DFT results

Compound	Space group	Functional	Result
BaRh₃As₂	No. 12	r2SCAN meta-GGA	11 component of the elastic stiffness tensor in Voigt notation 152 GPa; 12 component of the elastic stiffness tensor in Voigt notation 95.3 GPa; 13 component of the elastic stiffness tensor in Voigt notation 62.3 GPa; 22 component of the elastic stiffness tensor in Voigt notation 163 GPa; 23 component of the elastic stiffness tensor in Voigt notation 60.5 GPa; 33 component of the elastic stiffness tensor in Voigt notation 105 GPa
MgRuGe	No. 129	r2SCAN meta-GGA	11 component of the elastic stiffness tensor in Voigt notation 183 GPa; 12 component of the elastic stiffness tensor in Voigt notation 49.4 GPa; 13 component of the elastic stiffness tensor in Voigt notation 77.2 GPa; 33 component of the elastic stiffness tensor in Voigt notation 175 GPa; 44 component of the elastic stiffness tensor in Voigt notation 44.1 GPa; 66 component of the elastic stiffness tensor in Voigt notation 74.1 GPa
La₂C₂O	No. 15	r2SCAN meta-GGA	46 component of the elastic stiffness tensor in Voigt notation 5.0 GPa
ScPd2Sn2	Pmmn	r2SCAN meta-GGA	11 component of the elastic stiffness tensor in Voigt notation 168 GPa; 12 component of the elastic stiffness tensor in Voigt notation 70.1 GPa; 13 component of the elastic stiffness tensor in Voigt notation 91.1 GPa; 22 component of the elastic stiffness tensor in Voigt notation 170 GPa; 23 component of the elastic stiffness tensor in Voigt notation 74.4 GPa; 33 component of the elastic stiffness tensor in Voigt notation 156 GPa